Calculated properties

Formula	System	Functional	Remark	Result
silanol-terminated SiO₂ (α-cristobalite, (101) face) with 4.9 single ≡Si–OH sites per nm²	C atom (in C7H11Ru; bonded to H, 2 C and Ru) of the adsorbed product of the step O-H* + Ru(EtCp)(dmpd) → O-Ru(dmpd)* + EtCpH (dmpd = 2,4-dimethylpentadienyl), at a coverage of 0.61/nm²	r2SCAN ΔSCF on r2SCAN+rVV10 geometries	not checked against measurements; the product may have lower forms	core-level C 1s binding-energy shift (relative to C bonded to H, 2 C and Ru in gaseous Ru(EtCp)(dmpd), C-C 1.43 Å, C-Ru 2.22 Å) 0.82 eV; initial-state part of the C 1s shift (relative to C bonded to H, 2 C and Ru in gaseous Ru(EtCp)(dmpd), C-C 1.43 Å, C-Ru 2.22 Å) 1.16 eV; final-state (screening) part of the C 1s shift (relative to C bonded to H, 2 C and Ru in gaseous Ru(EtCp)(dmpd), C-C 1.43 Å, C-Ru 2.22 Å) -0.34 eV
hydroxylated (1̄11) face of monoclinic-phase HfO₂ bearing 2.3 terminal and 2.3 bridging OH groups per square nanometer	C atom (in C5H13O2Si; bonded to 3 H and O; one of 2 alike) of the adsorbed product of the step O-H* + Si(nPr)(OMe)3 → O-Si(nPr)(OMe)2* + MeOH, at a coverage of 0.76/nm²	PBEsol ΔSCF on r2SCAN+rVV10 geometries	not checked against measurements; the product may have lower forms	core-level C 1s binding-energy shift (relative to C bonded to 3 H and O in gaseous Si(nPr)(OMe)3, a mean over 3 such atoms) -0.92 eV
O(2×2)/Ru(0001) surface with hcp-site O at 1/4 ML coverage	C atom (in C2H5Zn; bonded to 3 H and C) of reacted ZnEt2 (split into C2H5Zn (on Ru) and C2H5 (on Ru)), at a coverage of 0.57/nm²	RPBE ΔSCF on r2SCAN+rVV10 geometries	not checked against measurements; other products may be lower	core-level C 1s binding-energy shift (relative to C bonded to 3 H and C in gaseous ZnEt2, after adding the adsorbate-free surface's work function) -1.20 eV
hydroxylated α-Al₂O₃(0001) surface with 15.3 bridging OH groups per nm²	C atom (in a molecule with no bond to the surface; bonded to H, 2 C and Co; one of 5 alike) of intact adsorbed CoCp(CO)2, at a coverage of 0.73/nm²	r2SCAN ΔSCF on r2SCAN+rVV10 geometries	not checked against measurements	core-level C 1s binding-energy shift (relative to C bonded to H, 2 C and Co in gaseous CoCp(CO)2) -0.90 eV; initial-state part of the C 1s shift (relative to C bonded to H, 2 C and Co in gaseous CoCp(CO)2) -0.14 eV; final-state (screening) part of the C 1s shift (relative to C bonded to H, 2 C and Co in gaseous CoCp(CO)2) -0.76 eV